{"formula": "an extra Nb atom in amorphous Ta36Si14N50", "case": "relaxed from the largest voids, mean over sites", "xc": "DFT (r2SCAN)", "remark": "a learned potential made the glass", "Nb Bader charge in the transition state for the lowest-barrier migration hop [e]": 1.68, "QTAIM atomic volume of Nb at the saddle point of the hop with the smallest migration barrier [Å3]": 12.7, "μ(Nb) at the saddle point, lowest-barrier hop [μ_B]": 0.2, "distance between Nb and the closest neighboring atom at the saddle point of the lowest-barrier jump [Å]": 2.01}
{"formula": "cubic SrTiO3", "case": "Sn on the Sr site (SnSr)", "xc": "r2SCAN with HSE06 band edges", "remark": "a further charge may be stable", "most positive stable charge [e]": 2, "lowest value of q among the stable charge states [e]": 0.00}
{"formula": "process Ta(SiCl3)Cl4(g) + e⁻ → Ta(SiCl3)Cl3(g) + Cl⁺(g) + 2e⁻", "xc": "PBE0-D3(BJ)//ωB97X-D3(BJ)", "remark": "not checked against measurements", "0 K thermochemical limit for the reaction [eV]": 16.74}
{"formula": "alpha-quartz SiO2", "case": "Be on the Si site (BeSi), overall spin moment 1 μB when the defect charge is +1, 0 μB when it is 0", "xc": "DFT (r2SCAN)", "remark": "the same atoms are lower as another defect; the spin is unsure; such energies were too low in their lab check", "vertical luminescence energy for conduction-band electron capture, initial defect charge +1 [eV]": 5.48, "Franck-Condon photoionization energy for hole release from charge +1 [eV]": 1.13}
{"formula": "N diffusion into the Rh(110) surface", "case": "N areal density 1.6 nm⁻², from the energetically preferred site in the top 2.15 Å to that 2.15–4.3 Å below the surface", "xc": "r2SCAN+rVV10 on rescaled rev-vdW-DF2 geometries", "remark": "run without spin, though it may be magnetic", "ZPE-uncorrected overall barrier [eV]": 2.34}
{"formula": "initially bare Ir(111), after adsorbing 23.6 H per nm²", "case": "0.76 nm² cell", "xc": "r2SCAN+rVV10", "remark": "from a provisional projection", "back-bond strength as mean ICOHP before modification, Ir–Ir bonds that stay intact at surface Ir bonding to 2 added H [eV]": -1.53, "post-modification mean ICOHP of surviving Ir-Ir back bonds at surface Ir bonded to 2 added H [eV]": -1.39}
{"formula": "oxygen interstitial defect in amorphous In-Ga-Zn oxide of metal composition In:Ga:Zn = 3:1:2", "case": "where the defect of charge 0 is a peroxide species, first O coordinated to Ga at 1.86 Å and In at 2.27 Å, second to Zn at 2.02 Å and In at 2.32 Å", "xc": "DFT (r2SCAN)", "remark": "a learned potential made the glass; not checked against measurements, and a related check on crystals missed; the RPA puts such levels lower in energy; one site in one model", "transition level (0/2-) below Ec [eV]": 0.39}
{"formula": "monoclinic InGaZnO4", "sg": "P2/m", "case": "N–Si complex (NO–SiGa), q = +2 defect on the O lattice site having 2 Ga at d = 1.90 Å and 2 Zn at d = 1.99–2.34 Å, Ga/Zn row-ordered model", "xc": "DFT (r2SCAN)", "remark": "such values missed their lab check", "initial-state O 1s core-level shift ΔEB with respect to the perfect crystal for the atom at 1.5 Å from the defect centre [eV]": 1.85, "initial-state O 1s core-level shift ΔEB with respect to the perfect crystal for the atom at 2.1 Å from the defect centre [eV]": 1.67, "initial-state O 1s BE shift vs. pristine bulk (one atom at 2.2 Å from the defect center, lower-valued of 2 distinct environments there) [eV]": 0.79, "initial-state O 1s core-level binding energy shift relative to the pristine crystal for an atom 2.2 Å from the defect center (higher value of 2 inequivalent site types at that distance) [eV]": 0.98, "initial-state O 1s core-level shift ΔEB with respect to the perfect crystal for the atom at 3.2 Å from the defect centre [eV]": 0.81, "initial-state O 1s core-level shift ΔEB with respect to the perfect crystal for the atom at 3.4 Å from the defect centre [eV]": 0.43}
{"formula": "gaseous Co(allyl)", "case": "name: (allyl)cobalt", "xc": "B2GP-PLYP-D3(BJ)//ωB97X-D3(BJ)", "remark": "not checked against measurements; a ground state's spin is unsure; an electronic state is unsure", "AEA [eV]": 0.05, "vertical electron detachment energy of the anion [eV]": 0.16}
{"formula": "monolayer MoS2 capped with amorphous SiO2", "case": "O atom (bonded to 2 Si at 1.62 to 1.63 Å with an angle of 124°; 6.4 Å into the amorphous SiO2 from the interface) in a stack", "xc": "HSE06 on HSE06+D3(BJ) geometries", "remark": "one small model of the interface", "q_IAO(O) in the ground state [e]": -0.93}
{"formula": "the gas-phase reaction Ag(NEt2) → Ag + NEt2", "xc": "r2SCAN-D4//PBE0-D3(BJ)", "remark": "not checked against measurements", "bond dissociation enthalpy (BDE) at 298 K [kJ mol⁻¹]": 124.1}
{"formula": "HBr/Al3Sc(111) with mixed Al/Sc termination", "xc": "r2SCAN+rVV10//rev-vdW-DF2", "remark": "the same calculation in rev-vdW-DF2 missed its lab check on binding energies; some starts fell apart, so it may be short-lived", "adsorption free energy in the harmonic approximation at 200 °C and 10 Pa [eV]": 0.58, "adsorption free energy in the harmonic approximation at 300 °C and 10 Pa [eV]": 0.78, "adsorption free energy in the harmonic approximation at 400 °C and 10 Pa [eV]": 0.98}
{"formula": "gaseous GeH2(OH2)", "case": "name: aquadihydridogermanium", "xc": "ωB97M-V//ωB97X-D3(BJ)", "Ge 4p contribution to the orbital occupied by the extra electron in the fragmented anion [%]": 100, "r_rms of the excess-electron orbital (fragmented anion) [Å]": 2.0}
{"formula": "SiO2 on Si(111)", "case": "Si dangling bond (backed by three Si, a centre of the Pb family) near the interface, 0.8 Å into the Si from interface 2", "xc": "HISS", "remark": "one site in one model; shallow levels aren't counted", "stable charge state at the Si VBM [e]": 1, "stable charge q with the Fermi energy at the bottom of the Si conduction band [e]": -1}
{"formula": "gas-phase dissociation HtBu-amd → tBu-amd + H", "case": "parent molecule: N,N'-di-tert-butylacetamidine", "xc": "PBE0-D3(BJ)//ωB97X-D3(BJ)", "remark": "not checked against measurements", "dissociation energy at 0 K [eV]": 4.05}
{"formula": "reaction AlCpCl* → Al(Cp)* + Cl* on Al/Co-terminated CoAl(110)", "xc": "harmonic transition-state theory on RPBE//rev-vdW-DF2", "200 °C forward rate constant, log10(k/s⁻¹)": -0.1, "300 °C forward rate constant, log10(k/s⁻¹)": 2.0, "400 °C forward rate constant, log10(k/s⁻¹)": 3.6, "log₁₀(k_−1/s⁻¹), reverse step, per site with θ = 1 for each reacting adsorbate, T = 300 °C": -0.1}